Computed values

crystal; symmetry; system; method; remark; result
strontium pentafluoroaluminate (SrAlF5); No. 14; native Sr interstitial; r2SCAN with HSE06 band edges; further charges may be stable; "unpaired electrons (charge +2) 0.00; unpaired electrons (charge +1) 1; unpaired electrons (charge 0) 2"
hexagonal La2O3; P-3m1; Sr on La's site next to interstitial H; HSE06; -; "binding energy (positive if they attract) (Fermi level at mid-gap) 0.27 eV; binding energy (positive if they attract) (Fermi level at the conduction band's bottom) -0.08 eV; binding energy (positive if they attract) (between neutral defects) 4.73 eV"
Zr2NiAs2(10-10) surface; No. 194; As (out of Zr2As) termination above 2 Zr (out of Zr2As) and Ni2As2; r2SCAN; -; surface energy 1.55 J/m²
Ag2Ti4O9; C2/m; Ag vacancy, site 4i at 0.02 0 0.38; r2SCAN with HSE06 band edges; further charges may be stable; "transition level above valence band (0/-1) 0.76 eV; transition level below conduction band (0/-1) 2.42 eV"
zinc-blende GaSb; F-43m; Ga on Sb's site; r2SCAN+rVV10 with HSE06 band edges; further charges may be stable; "unpaired electrons (charge 0) 0.00; unpaired electrons (charge -1) 1; unpaired electrons (charge -2) 0.00"
ordered GaAs0.25P0.75; No. 215; vacant P site; r2SCAN with HSE06 band edges; -; emission width at 300 K (electron capture at charge +1) 0.34 eV
Mo(Se0.25S0.75)2; No. 194; random solid solution; r2SCAN+rVV10; -; "mean nearest neighbour distances (Mo–Se) 2.52 Å; mean nearest neighbour distances (Mo–S) 2.40 Å"
thortveitite-type nickel diarsenate(111) surface; -; O termination above O and Ni; r2SCAN+U; -; "filled surface states above valence top 0.24 eV; empty surface states below conduction bottom 0.12 eV; tensile surface stress averaged over directions 1.1 N/m"